First-principles data

Within r²SCANh, Hf₂TiO₆ (space group P4₂/mnm, tetragonal) is found to have a theoretical direct gap Eg^dir of 4.05 eV, a theoretical Eg (with SOC) of 4.01 eV, a theoretical density of 7.87 g cm⁻³ and a signed distance to the hull of all other phases (positive above) of 51 meV/atom.

Within DFT-r2SCAN, Lu₂O₂(CO₃) (space group Cmcm, orthorhombic) is found to have an ε∞ (r2SCAN) of 3.55.